{"formula": "Cd2HgSeTe2", "sg": "P3m1", "xc": "PET-OMAD-S (machine-learned potential)", "C44 [GPa]": 11.75, "Voigt-Reuss-Hill Poisson ratio ν_VRH": 0.355, "aggregate compressional wave velocity V_P [km s⁻¹]": 3.082, "shear sound speed (polycrystalline) [km s⁻¹]": 1.462, "elastic Debye temperature θ_D [K]": 153.8}
{"formula": "SbAsO4", "sg": "#109", "xc": "BLYP+U", "remark": "doubtful", "hole conductivity effective mass (directional harmonic mean) [m_e]": 0.946}
{"formula": "InGaB2N3Sb", "sg": "#8", "xc": "GGA-PBEsol", "cell volume per atom [Å^3/atom]": 15.9}
{"formula": "gallium aluminum antimonide Ga3AlSb4", "sg": "#115", "xc": "GGA-PBEsol", "minimum optical phonon frequency ω_min at the Γ point (imaginary modes negative) [1/cm]": 48.14, "isotropic average of the lattice thermal conductivity tensor at room temperature [W/(m K)]": 28.59, "phonon thermal conductivity κ_ph in the plane normal to c at room temperature [W/(m K)]": 28.52, "Tr(κ_L)/3 at room temperature with zero isotopic mass variance [W/(m K)]": 29.21}
{"formula": "YZrCu2", "sg": "Fm-3m", "xc": "rev-vdW-DF2", "formation energy [eV per atom]": -0.12}
{"formula": "scandium titanium indium carbide ScTi2InC", "sg": "#123", "xc": "r2SCAN meta-GGA", "ρλ figure of merit for c-axis transport [10⁻¹⁶ Ω m²]": 14.45}
{"formula": "rubidium yttrium oxide RbYO2", "sg": "#166", "xc": "GGA-PBEsol", "calculated band-gap energy [eV]": 3.57}
{"formula": "iron palladium phosphide Fe3PdP", "sg": "#221", "xc": "rVV10", "formation energy [eV per atom]": 0.34}
{"formula": "Fe-Co-Sn compound Fe2CoSn3", "sg": "#65", "xc": "HSE06 hybrid DFT", "cell volume per atom [Å^3/atom]": 19.1}
{"formula": "Ti-In-Pb compound Ti6InPb", "sg": "#200", "xc": "PET-OMAD-S (machine-learned potential)", "G_VRH [GPa]": 30.76, "aggregate Young's modulus Y (VRH) [GPa]": 84.23, "C11 [GPa]": 182.2, "C12 [GPa]": 69.91, "C44 [GPa]": 20.06, "Voigt-Reuss-Hill Poisson ratio ν_VRH": 0.369}
{"formula": "KZrO3", "sg": "C2/m", "xc": "GGA-PBEsol", "remark": "doubtful: two programs disagree under PBEsol", "hole conductivity effective mass (directional harmonic mean) [m_e]": 2.692}
{"formula": "C2GeSi9", "sg": "#156", "xc": "GGA-PBEsol", "formation energy [eV per atom]": 0.30}
{"formula": "cesium rubidium scandium fluoride Cs2RbScF6", "sg": "#225", "case": "cell parameters taken from Cs2RbAlF6", "xc": "GGA-PBEsol", "remark": "without LO-TO splitting", "highest phonon wavenumber at q = 0 (without LO–TO splitting) [1/cm]": 561}
{"formula": "Mo2CuNi", "sg": "Pmm2", "case": "on the lattice of Mo2IrNi", "xc": "r²SCAN+SOC", "density of states within about 0.2 eV of the Fermi energy [states/eV per atom]": 0.772, "mean Fermi velocity ⟨v_F⟩ [10⁵ m/s]": 3.159}
{"formula": "NaAlPH", "sg": "#186", "case": "at p = 2.5 GPa", "xc": "r2SCAN meta-GGA", "remark": "without LO-TO splitting", "highest phonon wavenumber at q = 0 (without LO–TO splitting) [1/cm]": 1719}
{"formula": "barium lead fluoride Ba2PbF6", "sg": "#71", "case": "biaxial ε_∥ = +1.6%, (010) plane", "xc": "GGA-PBEsol", "cell volume per atom [Å^3/atom]": 18.8}